According to r2SCAN meta-GGA, FrV₃O₁₂Te₂ in P6₃, #173 has an e_33,max of 0.38 C/m2, a d_33,max of 3.4 pC/N, a largest g_33 over all crystal orientations of 30.9 mV m/N, a maximum shear piezoelectric coefficient of 3.8 pC/N, a hydrostatic charge constant (d_h) of 9.6 pC/N and a max. k_t² of 2.1 %.